| formula | space group | method | shear modulus [GPa] | Young's modulus [GPa] |
|---|---|---|---|---|
| ZnBe2Se3 | P3m1 | r²SCAN+rVV10 | 44 | 110 |
| IrPdIn2 intermetallic | #123 | r2SCAN | 59 | 158 |
| strontium indium gallium arsenide (Sr2In3GaAs4) | #156 | r2SCAN | 34 | 84 |
| NiO9P2W | #62 | r²SCAN+U | 33 | 77 |
| Fe4AlSi3 | P4/mmm | r2SCAN | 165 | 408 |
| iron hafnium telluride (FeHfTe) | #216 | r2SCAN | 87 | 219 |
| Zr4Mo intermetallic | #12 | r2SCAN | 31 | 84 |
| Ag2NOF7 | P1 | r²SCAN+rVV10 | 12 | 33 |
| rubidium lithium erbium chloride (RbLi2ErCl6) | #149 | r²SCAN+rVV10 | 9 | 24 |
| magnesium zinc arsenide (Mg2ZnAs2) | #142 | r²SCAN+rVV10 | 29 | 76 |
| titanium indium oxide (Ti3InO) | #221 | r2SCAN | 83 | 207 |
| thorium cobalt silicide (ThCoSi) | #194 | r2SCAN | 14 | 41 |